First-principles data

Cu(100) (clean surface), surface Cu atom (bonded to 8 Cu, and to Mg of the adsorbate; level with the adsorbate-free surface's top heavy atom; one of 4 alike) beside reacted MgCp2 (split into C5H5Mg (on Cu) and C5H5 (on Cu)), at a coverage of 0.99/nm² by PBEsol ΔSCF on r2SCAN+rVV10 geometries (remark: its lab check passed, but had no case like this; other products may be lower) → E_B(Cu 2p3/2) (E_F = 0, calibrated to one experimental line) 932.66 eV, E_B(Cu 2p3/2) − E_B(substrate Cu 2p3/2) -0.15 eV